Computed values

1. Hf2 Nb1 Si1 [P4/mmm]: HSE06 (remark: without LO-TO splitting) ω_max(Γ) 255 cm^-1
2. Cd1 Li1 Rb1 S2 [I4̄m2]: PET-OMat-S (machine-learned potential) (remark: without LO-TO splitting) ω_max(Γ) 313 cm^-1
3. ordered In₀.₂Ga₀.₄Al₀.₄N [Cm]: r2SCAN (remark: without LO-TO splitting) ω_max(Γ) 757 cm^-1
4. Ag1 As1 Na2 S4 [I4̄]: BEEF-vdW (remark: without LO-TO splitting) ω_max(Γ) 378 cm^-1
5. As1 Rh1 Se1 [P2₁3], +1.5% biaxial strain in the (111) plane: PBEsol (remark: without LO-TO splitting) ω_max(Γ) 271 cm^-1
6. inverse perovskite Sc₃InN, -2% uniaxial strain along [111]: PET-MAD-S 1.6 (machine-learned potential) (remark: without LO-TO splitting) ω_max(Γ) 461 cm^-1
7. LaYInAl [F-43m]: PBEsol (remark: without LO-TO splitting) ω_max(Γ) 209 cm^-1
8. Cd2PbS2Te [Imm2]: PBEsol (remark: doubtful: it relaxed to a cell whose proportions differ from the given one's by over 8%; without LO-TO splitting) ω_max(Γ) 297 cm^-1